Computed values

gas-phase formation of Ta(CH3)2Cl2I and CH4 from Ta(CH3)3Cl2 and HI by protonolysis by ωB97X-D3(BJ) → d(Ta-C) for the reacting bond of reactant 1 2.14 Å, Mayer bond order in reactant 1 of the Ta–C bond involved in the reaction 1.10, Ta Hirshfeld charge (first reactant) 0.68 e, separation between the H and I atoms of the second reactant's reacting bond 1.61 Å, Mayer's bond order for the reacting hydrogen-iodine bond in the second-listed reactant 0.99